Q: What does r2SCAN on r2SCAN+rVV10 geometries give for the adsorbed product of the step O-H* + MoCl5 → O-MoCl4* + HCl on α-cristobalite SiO2(101) slab with single (Q3) silanols at a coverage of 4.9 nm⁻² (adsorbate coverage of 0.61 per nm²) (remark: the product may have lower forms)?
A: The E_vac(with adsorbate) − E_vac(without adsorbate) is 0.10 eV.

Q: What does r2SCAN on r2SCAN+rVV10 geometries give for intact adsorbed HF on amorphous HfO2 surface with OH at an areal density of 6.7 nm⁻² (adsorbate coverage of 0.84 per nm²) (remark: one small patch, and a learned potential made the glass; partly dissociated, with a bond stretched by over 18%; at best metastable, as a reacted form is lower)?
A: The E_vac(with adsorbate) − E_vac(without adsorbate) is 0.35 eV.

Q: What does r2SCAN on r2SCAN+rVV10 geometries give for reacted SiMe3Cl (split into C3H9Si (on Ge) and Cl (on Si)) on bare Si0.5Ge0.5(100), with buckled dimers (p(2×2)) (coverage 0.82 per nm²) (remark: one random arrangement of the alloy; other products may be lower)?
A: The E_vac(with adsorbate) − E_vac(without adsorbate) is -0.33 eV.

Q: What does r2SCAN on r2SCAN+rVV10 geometries give for intact adsorbed ZnCl2 on amorphous InGaZnO4 surface with OH at an areal density of 6.9 nm⁻² (adsorbate coverage of 0.86 per nm²) (remark: one small patch, and a learned potential made the glass; the surface is metastable, as it has a lower form; a bond of the surface opens)?
A: The E_vac(with adsorbate) − E_vac(without adsorbate) is 0.31 eV.

Task: estimate the r2SCAN on r2SCAN+rVV10 geometries result for intact adsorbed HfCl4 on clean β-Si3N4(0001) surface (adsorbate coverage of 0.67 per nm²) (remark: the surface is metastable, as it has a lower form; partly dissociated, with a bond stretched by over 18%).
Answer: E_vac(with adsorbate) − E_vac(without adsorbate) 0.19 eV

Task: estimate the r2SCAN on r2SCAN+rVV10 geometries result for the adsorbed product of the step O-H* + TiCl4 → O-TiCl3* + HCl on hydroxylated α-Al2O3(0001), with 15.3 bridging OH per nm² (coverage 0.73 per nm²) (remark: the product may have lower forms).
Answer: E_vac(with adsorbate) − E_vac(without adsorbate) 1.52 eV

Q: What does r2SCAN on r2SCAN+rVV10 geometries give for reacted HBr (split into Br (on Zn) and H (on O)) on hydroxylated wurtzite ZnO(0001) (5.6 bridging OH/nm²) (adsorbate coverage of 0.92 per nm²) (remark: the slab has an unscreened polarization field; other products may be lower)?
A: The E_vac(with adsorbate) − E_vac(without adsorbate) is 0.82 eV.

Q: What does r2SCAN on r2SCAN+rVV10 geometries give for intact adsorbed GaEt3 on Si(100)-(2×1):H,OH with one of each on every dimer and all OH along the same edge of the row (adsorbate coverage of 0.85 per nm²)?
A: The E_vac(with adsorbate) − E_vac(without adsorbate) is 0.39 eV.

Task: estimate the r2SCAN on r2SCAN+rVV10 geometries result for intact adsorbed acetic acid on clean InP(110) (adsorbate coverage of 0.68 per nm²).
Answer: E_vac(with adsorbate) − E_vac(without adsorbate) -0.47 eV

Task: estimate the r2SCAN on r2SCAN+rVV10 geometries result for intact adsorbed H2O on bare MgO(100) (coverage 0.71 per nm²).
Answer: E_vac(with adsorbate) − E_vac(without adsorbate) 0.07 eV

Task: estimate the r2SCAN on r2SCAN+rVV10 geometries result for reacted F2 (split into 2 × F (on Zr)) on hydroxylated m-ZrO2(-111) at a bridging OH coverage of 4.5 nm⁻² (adsorbate coverage of 0.75 per nm²) (remark: other products may be lower).
Answer: E_vac(with adsorbate) − E_vac(without adsorbate) 0.35 eV

Task: estimate the r2SCAN on r2SCAN+rVV10 geometries result for reacted O3 (split into O2 (on As and Ga) and O (on Ga)) on bare GaAs(110) (coverage 0.74 per nm²) (remark: other products may be lower).
Answer: E_vac(with adsorbate) − E_vac(without adsorbate) -0.01 eV